| formula | system | method | result |
|---|---|---|---|
| α-cristobalite SiO2(101) with single silanols (one OH per surface Si) at 4.9 per nm² | reaction O-SiH2(NEt2)* → O-SiH3* + EtN=CHMe (β-hydride elimination; following O-H* + SiH2(NEt2)2 → O-SiH2(NEt2)* + HNEt2; the grafted Si is bonded to one O of the surface), in-plane supercell area 1.63 nm² | r2SCAN+rVV10 | ZPE contribution to the activation energy -0.16 eV; zero-point correction to ΔE_rxn, to the separated products -0.24 eV |
| Si(001)-(2×1):H surface, apart from the reacting sites | reaction SiCl2(g) → SiCl2* (addition to dangling bonds; the Si atom bridges the two sites) at the two atoms of one dimer (bare Si and bare Si), in-plane supercell area 2.36 nm² | r2SCAN+rVV10 | ΔE_ZPE of the intrinsic activation barrier (adsorbed state → TS) -0.01 eV; ZPE(TS) − ZPE(separated reactants) 0.03 eV; change in zero-point energy from the separated reactants to the product 0.07 eV |